Computed values

B1 V1 (001) (space group Pnma), film thickness 8.5 Å / PBEsol / surface energy: 4.45 J/m²
H2 S1 Se1 Y2 (11-20) (space group P-3m1), film thickness 9.4 Å / HSE06 / surface energy: 1.06 J/m²
Cu1 F6 Zr1 (001) (space group C2/m), film thickness 12.4 Å / r2SCAN+D3(BJ)-ATM (remark: doubtful: it includes the strain energy of another functional's geometry) / surface energy: 0.27 J/m²
F4 Pd1 (100) (space group Fdd2), film thickness 13.8 Å / LDA (remark: doubtful: it includes the strain energy of another functional's geometry) / surface energy: 1.12 J/m²
Cd1 H1 K2 Sb1 (100) (space group P21/m), film thickness 21.2 Å / LAK (remark: doubtful: it includes the strain energy of another functional's geometry) / surface energy: 0.18 J/m²
CdC4N2H4Cl2 (space group C2/m), (100) surface, 11.5 Å film / PBEsol / surface energy: 0.06 J/m²
As1 Ca2 Cu2 Sb1 (11-20) (space group P-6m2), film thickness 4.3 Å / HSE06 (remark: doubtful: it includes the strain energy of another functional's geometry) / surface energy: 0.84 J/m²
Cd1 Sn4 Te5 (100) (space group I4/m), film thickness 9.8 Å / HSE06 (remark: doubtful: it includes the strain energy of another functional's geometry) / surface energy: 0.20 J/m²
Al2 Ni2 Y1 (100) (space group I4/mmm), film thickness 7.9 Å / PET-OMat-S (machine-learned potential) / surface energy: 1.45 J/m²
MgLaYAl (space group F-43m), (110) surface, 5.3 Å film / r²SCAN / surface energy: 1.02 J/m²
Co6 Nb1 Ta6 (10-11) (space group R-3m), film thickness 4.2 Å / MACE-MPA-0 (machine-learned potential) / surface energy: 2.90 J/m²
La3 N6 Ti2 (101) (space group I4/mmm), film thickness 7.7 Å / HSE06 (remark: doubtful: it includes the strain energy of another functional's geometry) / surface energy: 1.19 J/m²